The O-Ge pair (O_N–Ge_Al) in 2H-AlN (charge +1, spin 1/2, about Cs symmetry, nucleus: Ge with 3 N at 1.89 to 1.90 Å, part of the defect and with the most spin) was studied in HSE (remark: this charge is never the stable one; the isotropic part lacks core polarization), where its isotropic ⁷³Ge hyperfine coupling a equals -558 MHz and its axial ⁷³Ge hyperfine coupling b (A∥ = a + 2b) equals -21.7 MHz.